Simulation summary

Q: What does r2SCAN+D4 give for BrHSi (No. 59)?
A: The theoretical density is 2.53 g cm⁻³ and the decomposition energy ΔEd (compound minus competing phases) is 55 meV/atom.

Task: estimate the r2SCAN+rVV10 result for ZnSeO3 (Pnma).
Answer: theoretical density 5.67 g cm⁻³, decomposition energy ΔEd (compound minus competing phases) 23 meV/atom and atomization energy per atom 3.80 eV atom⁻¹
In the lab, ZnSeO3 (α) shows a density of 3.94 g/cm³.

Q: What does r2SCAN meta-GGA give for monazite LaO4P?
A: The theoretical density is 5.03 g cm⁻³, the decomposition energy ΔEd (compound minus competing phases) is -179 meV/atom and the atomization energy per atom is 6.41 eV atom⁻¹.
As measured, it has a density of 5.08 g/cm³ (monazite, calculated from cell).

Task: estimate the r2SCAN+rVV10 result for AuCs2N3 (No. 123).
Answer: theoretical density 5.17 g cm⁻³ and atomization energy per atom 3.54 eV atom⁻¹

Task: estimate the r2SCAN meta-GGA result for CoSn2Y (No. 63).
Answer: theoretical density 7.71 g cm⁻³, decomposition energy ΔEd (compound minus competing phases) 80 meV/atom, atomization energy per atom 4.22 eV atom⁻¹ and D(EF) 0.40 per eV per atom

Q: What does r2SCAN+rVV10 give for Bi3Br3S (No. 11)?
A: The theoretical density is 6.28 g cm⁻³ and the atomization energy per atom is 2.71 eV atom⁻¹.

Task: estimate the r2SCAN meta-GGA result for O3PbPt (No. 227).
Answer: theoretical density 10.86 g cm⁻³, decomposition energy ΔEd (compound minus competing phases) 92 meV/atom, atomization energy per atom 4.23 eV atom⁻¹ and D(EF) 0.50 per eV per atom

Task: estimate the r2SCAN meta-GGA result for N2SeZr2 (No. 194).
Answer: theoretical density 6.27 g cm⁻³, decomposition energy ΔEd (compound minus competing phases) -155 meV/atom and atomization energy per atom 6.59 eV atom⁻¹

Q: What does r2SCAN meta-GGA give for CaScSi3Y3 (No. 188)?
A: The theoretical density is 3.79 g cm⁻³, the atomization energy per atom is 4.80 eV atom⁻¹ and the D(EF) is 0.174 per eV per atom.

Q: What does DFT (PBEsol) give for N3SrWZr (No. 156)?
A: The theoretical density is 9.07 g cm⁻³ and the D(EF) is 0.35 per eV per atom.

Q: What does r2SCAN meta-GGA give for Cd3PoSe2 (No. 44)?
A: The theoretical density is 6.14 g cm⁻³, the decomposition energy ΔEd (compound minus competing phases) is 19 meV/atom and the atomization energy per atom is 2.35 eV atom⁻¹.

Task: estimate the r2SCAN meta-GGA result for CaGa2Mg2N4 (No. 8).
Answer: theoretical density 4.20 g cm⁻³, decomposition energy ΔEd (compound minus competing phases) 14 meV/atom and atomization energy per atom 4.20 eV atom⁻¹

Task: estimate the r2SCAN+D4 result for AgI (No. 187).
Answer: theoretical density 5.26 g cm⁻³
Measurements on AgI (iodargyrite, P63mc) find a density of 5.69 g/cm³ (measured specific gravity).

Task: estimate the r2SCAN meta-GGA result for C4Y (No. 63).
Answer: theoretical density 4.00 g cm⁻³, decomposition energy ΔEd (compound minus competing phases) 90 meV/atom, atomization energy per atom 7.07 eV atom⁻¹ and D(EF) 0.12 per eV per atom

Task: estimate the r2SCAN meta-GGA result for CSiTa2V (No. 63).
Answer: theoretical density 11.23 g cm⁻³, decomposition energy ΔEd (compound minus competing phases) 42 meV/atom, atomization energy per atom 7.23 eV atom⁻¹ and D(EF) 0.44 per eV per atom

Q: What does r2SCAN+rVV10 give for RhSiSr (No. 129)?
A: The theoretical density is 4.99 g cm⁻³, the decomposition energy ΔEd (compound minus competing phases) is -15 meV/atom, the atomization energy per atom is 5.03 eV atom⁻¹ and the D(EF) is 0.43 per eV per atom.